Calculated properties

| Compound | Symmetry | Method | Debye temperature from elastic constants [K] |
|---|---|---|---|
| Pd8InGa2 | Immm | DFT-PBEsol | 300.0 |